DFT results

r²SCANh gives Zn₂₀Al₁₉Sb₃As₂₀S₁₈ (space group Cm) a cell volume per atom of 21.8 Å³ per atom.

r²SCAN+rVV10 gives GaSb₃S₆ (space group P2₁/m) a cell volume per atom of 25.6 Å³ per atom.